## LiRbNa2Se2 (P4mm)
DFT-r2SCAN results
formation energy per atom: -1.2 eV per atom

## trigonal HgMg$_{2}$Te$_{6}$Zn$_{3}$ (No. 156)
DFT-r2SCAN results
remark: without LO-TO splitting
maximum zone-center phonon frequency (no LO-TO splitting): 286 1/cm

## tetragonal CuHfSc (No. 107)
DFT-HSE06 results
density of electronic states g(E) within roughly 0.2 eV on either side of the Fermi level: 0.980 states/eV per atom
⟨v$_{F}$⟩: 2.663 10⁵ m/s

## scheelite-type CaMoO$_{4}$, -1% biaxial strain parallel to (001)
SCAN results
E(ε) − E(0): 1.627 meV atom⁻¹
average in-plane normal stress (+ tensile, − compressive): -1.939 GPa

## Y2Se3 (Fddd), on the lattice of Y2S3
DFT-PBEsol results
remark: without LO-TO splitting
maximum zone-center phonon frequency (no LO-TO splitting): 252 1/cm

## tetragonal CuInNi$_{2}$ (No. 123)
SevenNet-l3i5 (machine-learned potential) results
softest optical mode frequency at q = 0 (negative if unstable): 123.7 1/cm

## monoclinic CNNb$_{4}$ (No. 12)
DFT-HSE06 results
remark: doubtful: it includes the strain energy of another functional's geometry
formation energy per atom: -0.8 eV per atom

## fluorite-type Ga$_{2}$Pt (No. 225), uniaxial strain ∥ [001]: +1%
DFT-PBEsol results
density of electronic states g(E) within roughly 0.2 eV on either side of the Fermi level: 0.379 states/eV per atom
⟨v$_{F}$⟩: 10.54 10⁵ m/s
unscreened plasma energy averaged over polarisation directions: 8.290 eV
basal-plane Drude plasma energy ħω_p: 8.214 eV
unscreened plasma frequency along c: 8.439 eV
ρ × λ (directional average): 8.046 10⁻¹⁶ Ω m²